Calculated properties

| formula | case | functional | remark | shortest bond length Si-O [Å] | longest bond length Si-O [Å] | bond length Si-N (to the adsorbate) [Å] |
|---|---|---|---|---|---|---|
| surface of dried amorphous SiO2, with exposed Si atoms under strain and 1.4 free OH per square nanometre | surface Si atom (bonded to 4 O, and to N of the adsorbate; 1.5 Å below the adsorbate-free surface's top heavy atom) beside intact adsorbed SiMe3(NMe2), coverage 0.69 per nm² | r2SCAN+rVV10 | one small patch, and a learned potential made the glass; the surface is metastable, as it has a lower form | 1.71 | 1.77 | 1.94 |